Computed values

hexagonal CuAlO2 (11-20) on an orthorhombic ScAlN2 (100) [wurtzite (11-20)] substrate was studied in r2SCAN+rVV10 with HSE06 band edges, where its valence band offset of CuAlO2 with respect to ScAlN2 equals 0.153 eV and its conduction band offset of CuAlO2 with respect to ScAlN2 equals -0.553 eV.
Within r2SCAN+rVV10 with HSE06 band edges, cubic CaTe (100) on a cubic SnTe (100) substrate is found to have a valence band offset of CaTe with respect to SnTe of -1.10 eV and a conduction band offset of CaTe with respect to SnTe of 0.669 eV.
Within r2SCAN+rVV10 with HSE06 band edges, α-BiTaO4 (010) on a tetragonal SnO2 (101) substrate is found to have a valence band offset of BiTaO4 with respect to SnO2 of 0.347 eV and a conduction band offset of BiTaO4 with respect to SnO2 of 1.71 eV.
Within r2SCAN+rVV10 with HSE06 band edges, F-43m Li2AgSb(110) on Fd-3m Si(110) is found to have a valence band offset of Li2AgSb with respect to Si of 0.608 eV and a conduction band offset of Li2AgSb with respect to Si of 0.157 eV.
cubic La2O3 (110) on a cubic ZnGa2O4 (110) substrate was studied in r2SCAN+rVV10 with HSE06 band edges, where its valence band offset of La2O3 with respect to ZnGa2O4 equals 1.14 eV and its conduction band offset of La2O3 with respect to ZnGa2O4 equals 1.63 eV.
tetragonal GeO2 (110) on an orthorhombic SiSe2 (010) substrate was studied in r2SCAN+rVV10 with HSE06 band edges, where its valence band offset of GeO2 with respect to SiSe2 equals -2.87 eV and its conduction band offset of GeO2 with respect to SiSe2 equals -1.77 eV.
R-3m SrZrN2(10-14) on Cmcm SnSe(010) was studied in r2SCAN+rVV10 with HSE06 band edges, where its valence band offset of SrZrN2 with respect to SnSe equals 0.246 eV and its conduction band offset of SrZrN2 with respect to SnSe equals 0.904 eV.
Within r2SCAN+rVV10 with HSE06 band edges, Pa-3 PtAs2(100) on Fd-3m ZnFe2O4(100) is found to have a valence band offset of PtAs2 with respect to ZnFe2O4 of 1.56 eV.
tetragonal CdGeAs2 (100) on a cubic InP (100) substrate, coincidence cell 2 was studied in r2SCAN+rVV10 with HSE06 band edges, where its valence band offset of CdGeAs2 with respect to InP equals 0.489 eV and its conduction band offset of CdGeAs2 with respect to InP equals -0.439 eV.
Within r2SCAN+rVV10 with HSE06 band edges, rhombohedral Al2O3 (0001) on a rhombohedral AlF3 (0001) substrate, coincidence cell 2 is found to have a valence band offset of Al2O3 with respect to AlF3 of 3.19 eV and a conduction band offset of Al2O3 with respect to AlF3 of 0.643 eV.
Within r2SCAN+rVV10 with HSE06 band edges, monoclinic BaBiO3 (001) on an orthorhombic Zn2SnO4 (011) [spinel (111)] substrate, coincidence cell 4 is found to have a valence band offset of BaBiO3 with respect to Zn2SnO4 of 1.80 eV and a conduction band offset of BaBiO3 with respect to Zn2SnO4 of -0.425 eV.
Within r2SCAN+rVV10 with HSE06 band edges, monoclinic LaNbO4 (22-1) on a cubic AlP (111)A substrate, coincidence cell 2 is found to have a valence band offset of LaNbO4 with respect to AlP of -2.87 eV and a conduction band offset of LaNbO4 with respect to AlP of 0.121 eV.
orthorhombic RuSb2 (110) on a cubic SiGe (110) substrate was studied in r2SCAN+rVV10 with HSE06 band edges, where its valence band offset of RuSb2 with respect to SiGe equals -0.438 eV and its conduction band offset of RuSb2 with respect to SiGe equals -0.925 eV.
Within r2SCAN+rVV10 with HSE06 band edges, Pnma LaGaO3(110) on P63mc BeO(0001)B, fit 2 is found to have a valence band offset of LaGaO3 with respect to BeO of -0.933 eV and a conduction band offset of LaGaO3 with respect to BeO of -5.02 eV.
orthorhombic GeSe (001) on a tetragonal CdZnTe2 (100) [zincblende (110)] substrate was studied in r2SCAN+rVV10 with HSE06 band edges, where its valence band offset of GeSe with respect to CdZnTe2 equals 0.554 eV and its conduction band offset of GeSe with respect to CdZnTe2 equals 0.356 eV.
Within r2SCAN+rVV10 with HSE06 band edges, P21/c BaO2H2(10-1) on P4mm BaTiO3(210) is found to have a valence band offset of BaO2H2 with respect to BaTiO3 of -1.17 eV and a conduction band offset of BaO2H2 with respect to BaTiO3 of 2.02 eV.